Calculated properties

[optB88-vdW] Zr3TiSe2Te6 in P2/m, +2% biaxial strain in the (001) plane, other dimensions held: DOS near EF (about ±0.4 eV) = 0.367 states/eV per atom
[DFT (r2SCAN)] Hf4TaW3Si4 in I-42m, no. 121, ε_biax = -0.75% in the (001) plane: DOS near EF (about ±0.4 eV) = 0.436 states/eV per atom, energy relative to the unstrained structure = 2.458 meV/atom, ⟨σ∥⟩ (tension positive) = -3.226 GPa